At the r²SCAN with semicore states level, an O atom (bonded to 1 Ga and 2 Zn at 1.79 to 1.95 Å) in a-InGaZnO4 (cooling rate 3 K/ps) (undefected host, quenched structure no. 4) (remark: such values missed their lab check; a learned potential made the glass) shows a ¹⁷O NMR quadrupolar coupling parameter C_Q of 3.43 MHz.